When BP, doped with 10^19.7 cm⁻³ Be, grown at 1100 °C with anion share 0.2 is calculated with VASP (PBEsol), the log10 of the holes per cm³ is 19.70, the acceptor level is 0.0710 eV, the log10 of the solubility per cm³ is 19.73 and the supersaturation is -0.0178 eV.
When Al-doped 4H-SiC (N_Al = 10^20.5 cm⁻³, T_growth = 1950 °C, anion share = 1) is calculated with our DFT code (r2SCAN), the log10 of the holes per cm³ is 20.50, the acceptor level is 0.160 eV and the supersaturation is 0.0705 eV.
When ZnTe (Li doping 10^19.42/cm³, S doping 10^20.7/cm³, growth temp. 770°C, anion share 0.96) is calculated with VASP (PBEsol with hybrid band edges), the log10 of the holes per cm³ is 18.48, the acceptor level is 0.0447 eV, the log10 of the compensating charge per cm³ is 19 and the supersaturation is 0.0530 eV.
When Be-doped BAs (10^19.2 cm⁻³) grown at 900 °C with an anion share of 0.8 is calculated with our DFT code (r2SCAN), the log10 of the holes per cm³ is 19.20, the acceptor level is 0.0464 eV, the log10 of the solubility per cm³ is 19.52 and the supersaturation is -0.154 eV.